DFT results

1. RhPd2 (C2/m, no. 12): PBE shortest Rh–neighbor distance in the first coordination shell 2.665 angstrom, maximum distance from Rh to its first-shell neighbors 2.802 angstrom